DFT results

Task: estimate the scalar-relativistic Hartree-Fock result for an isolated pair of neutral Ru and Ir atoms (lowest electronic state found, relative to the separate atoms) (remark: not checked against measurements; lacks spin-orbit coupling, which matters here).
Answer: interatomic potential at 1.8 Å 6.478 eV and interatomic potential at 2 Å 2.505 eV

Q: What does r²SCAN give for polar Pca2₁ Hf0.5Zr0.5O2 containing Ga on 6.25% of cation sites together with compensating O-site vacancies on 1.56% of O sites ((001) film, -2% biaxial strain, Hf15Zr15Ga2O63 SQS cell, single domain, axis 1 = long axis, axis 3 ∥ P (fluorite reference)) (remark: not checked against measurements)?
A: The e33 is -0.36 C m⁻², the e31 is -0.71 C m⁻², the e32 is -1.60 C m⁻², the e15 is -0.01 C m⁻² and the e24 is 0.97 C m⁻².

Q: What does HSE06 at r²SCAN's lattice give for the complex formed by hydrogen in an interstitial position and hydrogen in an interstitial position in 4H-SiC (4H polytype, charge 0, C3v symmetry, local vibrational mode: the 3rd highest of 3, mainly a rattling of the whole H2 molecule)?
A: The harmonic vibrational frequency is 1015 cm⁻¹.

Task: estimate the LAK on r²SCAN geometries result for an O atom (bonded to 2 In and 2 Zn at 1.97 to 2.12 Å) in amorphous InGaZnO_x (In/Ga/Zn molar ratio 5/1/6) (defect-free, melt-quenched sample 3) (remark: such values missed their lab check; a learned potential made the glass).
Answer: ¹⁷O quadrupole coupling C_Q (eQV_zz/h) -2.77 MHz

Task: estimate the r²SCAN ΔSCF on r²SCAN+rVV10 geometries result for a C atom (in C5H7O2; bonded to H and 2 C) of reacted acetylacetone (enol) (split into C5H7O2 (on Al and N) and H (on N)) on clean AlN(10-10) surface (adsorbate coverage of 1.08 per nm²) (remark: not checked against measurements; other products may be lower).
Answer: C 1s XPS chemical shift vs. C bonded to H and 2 C in the free acetylacetone (Hacac) molecule -2.02 eV, initial-state part of the C 1s shift (relative to C bonded to H and 2 C in gaseous Hacac) -0.60 eV and final-state (screening) part of the C 1s shift (relative to C bonded to H and 2 C in gaseous Hacac) -1.42 eV

Task: estimate the HISS result for O interstitial defect in amorphous InGaZnO4 (at a site where it rests at charge 0 as a peroxide ion, with O bonded to Ga at 2.05 Å, and O bonded to In at 2.15 Å, In at 2.21 Å, In at 2.65 Å) (remark: a learned potential made the glass; not checked against measurements, and a related check on crystals missed; a single hole may be bound too weakly; one site in one model).
Answer: charge-state transition level (0/−) under the CBM 0.81 eV, charge-state transition level (−/2−) under the CBM 1.62 eV, acceptor ionization energy (0/−) 2.62 eV and charge-state transition level (−/2−) referenced to the VBM 1.81 eV

Task: estimate the optB88-vdW//rev-vdW-DF2 result for BN adsorbed on NiAl(110) exposing both Al and Ni atoms (remark: the same calculation in rev-vdW-DF2 missed its lab check).
Answer: formation energy taking BH3(g), NH3(g) and H2(g) as reference states -0.64 eV

Q: What does scalar-relativistic r²SCAN give for a single gas-phase pair of neutral Zr and In atoms (lowest state identified, atoms colliding head-on, vs. initial relative kinetic energy) (remark: not checked against measurements; r2SCAN's free Zr atom has a configuration that isn't the lowest in CCSD(T))?
A: The classical turning point at 1 eV is 2.164 Å, the classical turning point at 3 eV is 2.037 Å, the classical turning point at 10 eV is 1.786 Å, the classical turning point at 30 eV is 1.511 Å and the classical turning point at 100 eV is 1.198 Å.